Compound	Symmetry	System	Functional	Remark	Result
titanium monosilicide	No. 62	stoichiometric crystal	PBEsol + transition-state theory with r2SCAN vibrations	the same calculation in r2SCAN missed its lab check on diffusion in compounds; leaves out a mechanism that could be faster; a lower path may exist	diffusion activation energy Q of Si along [100] for net transport, not tracer diffusion, at 300 °C 4.84 eV; log10 D_Si (cm²/s) at 100 °C, ∥ a, net transport, not tracer -64.9; log10 D_Si (cm²/s) at 300 °C, ∥ a, net transport, not tracer -42.1; log10 D_Si (cm²/s) at 400 °C, ∥ a, net transport, not tracer -35.7
diplatinum silicide	No. 139	stoichiometric crystal	PBEsol + transition-state theory with r2SCAN vibrations	the same calculation in r2SCAN missed its lab check on diffusion in compounds; a lower path may exist	activation energy for net-transport (non-tracer) diffusion of Si along the c axis at 300 °C 3.85 eV; base-10 logarithm of the net-transport diffusion coefficient of silicon along [001], as distinct from its tracer value, in cm²/s at 100 °C -52.5; base-10 logarithm of the net-transport diffusion coefficient of silicon along [001], as distinct from its tracer value, in cm²/s at 300 °C -34.4; base-10 logarithm of the net-transport diffusion coefficient of silicon along [001], as distinct from its tracer value, in cm²/s at 400 °C -29.4